Crystal, System, Theory, Remark, Result
clean Ge(111)-2×2 with adatoms, "reaction SiH2I2(g) → SiH2I* + I* (dissociative adsorption; SiH2I goes to the Ge rest atom and I to the Ge adatom) at an adatom and the nearest rest atom (bare Ge and bare Ge), 1.66 nm² cell", r2SCAN+rVV10, -, "change in activation energy on including ZPE, with the adsorbed state as the initial state -0.01 eV; zero-point vibrational contribution to the energy of the activated complex, relative to the separated reactants 0.00 eV; change in the pre-reaction adsorption energy on including ZPE 0.00 eV; zero-point vibrational contribution to the energy of reaction, with the separated reactants as the zero of energy and the product as the final state 0.01 eV"
low-cristobalite SiO₂(101) carrying 4.9 single (Q³) SiOH groups per 100 Å², "reaction O-H* + Si3H8 → O-SiH2(SiH3)* + SiH4 (first ligand exchange), slab area 1.63 nm² per cell", r2SCAN+rVV10, -, change in zero-point energy from the adsorbed initial state to the transition state -0.06 eV; zero-point correction to ETS − E(separated reactants) -0.03 eV; vibrational zero-point contribution to the adsorption energy ΔE_ads in the pre-reaction complex 0.03 eV; ΔZPVE from isolated reactants to isolated products -0.06 eV
bare InN(101̄0), "reaction C3H8(g) → CH(CH3)2* + H* (dissociative adsorption; CH(CH3)2 goes to the In atom and H to the N atom) at two top atoms that face each other across a trough (bare In and bare N), periodic surface cell, 1.61 nm²", r2SCAN+rVV10, -, "change in activation energy on including ZPE, with the adsorbed state as the initial state -0.15 eV; zero-point vibrational contribution to the energy of the activated complex, relative to the separated reactants -0.13 eV; change in the pre-reaction adsorption energy on including ZPE 0.02 eV; zero-point vibrational contribution to the energy of reaction, with the separated reactants as the zero of energy and the product as the final state 0.00 eV"
H-terminated Si(110) (one H per surface Si atom), "etch step (*Si)(*SiH)SiF2 + HF(g) + HF(g) → (*Si)SiF3 + *SiH2 + HF(g) (HF breaking the Si-Si chain bond, with a second HF as the proton's relay; once the site has reacted with 1 HF), supercell cross-section 1.25 nm²", r2SCAN+rVV10, other bonds change too, "ΔE_ZPE, adsorbed reactant to TS -0.16 eV; zero-point energy difference, transition state minus isolated reactants -0.01 eV; zero-point correction ΔE_ZPE to the energy of reaction from isolated reactants to isolated products 0.06 eV"
β-Si3N4(0001) with 6.0 NH2 and 6.0 NH per nm², "reaction N-InMe(NH2)* + NH3 → N-In(NH2)2* + CH4 (co-reactant's ligand exchange; following N-H* + InMe3 → N-InMe2* + CH4 and then N-InMe2* + NH3 → N-InMe(NH2)* + CH4; the grafted In is bonded to one N and two NH2 of the surface), 1.50 nm² cell", r2SCAN+rVV10, -, change in zero-point energy from the adsorbed initial state to the transition state -0.14 eV; zero-point correction to ETS − E(separated reactants) -0.06 eV; vibrational zero-point contribution to the adsorption energy ΔE_ads in the pre-reaction complex 0.08 eV; ΔZPVE from isolated reactants to isolated products 0.01 eV
monoclinic HfO₂(001) hydroxylated to 7.6 bridging OH/nm², "reaction O-Zr(C5H5)(NMe2)2* + H2O → O-Zr(C5H5)(NMe2)(OH)* + HNMe2 (co-reactant's ligand exchange; following O-H* + ZrCp(NMe2)3 → O-Zr(C5H5)(NMe2)2* + HNMe2; the grafted Zr is bonded to two O and one OH of the surface), slab area 1.06 nm² per cell", r2SCAN+rVV10, -, change in zero-point energy from the adsorbed initial state to the transition state -0.01 eV; zero-point correction to ETS − E(separated reactants) 0.11 eV; vibrational zero-point contribution to the adsorption energy ΔE_ads in the pre-reaction complex 0.12 eV; ΔZPVE from isolated reactants to isolated products 0.06 eV